First-principles data

When the reaction Rh(EtCp)(cod)* → Rh(cyclo[C(CHCH3)CHCHCHCH])(cod)* + H* on Rh(211) precovered with 7.3 CO per nm² (1.78 nm² cell, cod: 1,5-cyclooctadiene) is calculated with harmonic transition-state theory on optB88-vdW//rev-vdW-DF2 (remark: the same calculation in rev-vdW-DF2 missed its lab check on clean surfaces' barriers; the barrier may be too high, as the path starts above the reactants' lowest state; may be too fast, as any rise to the separated fragments isn't counted), the log10 k_fwd (s⁻¹) at 200 °C is -1.8, the log10 k_fwd (s⁻¹) at 300 °C is 0.6, the log10 k_fwd (s⁻¹) at 400 °C is 2.3 and the common logarithm of the reaction probability per surface collision from the gas phase at 300 °C, layer blocking not included is -1.3.
We ran harmonic transition-state theory on RPBE//rev-vdW-DF2 on the elementary step CH3OH* → CH3O* + H* on CO-covered Ir(211) with 9.1 preadsorbed CO per nm² (lateral cell area: 1.09 nm²) (remark: the reactant is unbound in this method, so this means little) and found that its log10 k_fwd (s⁻¹) at 200 °C is 4.6, its log10 k_fwd (s⁻¹) at 300 °C is 6.0 and its log10 k_fwd (s⁻¹) at 400 °C is 7.0.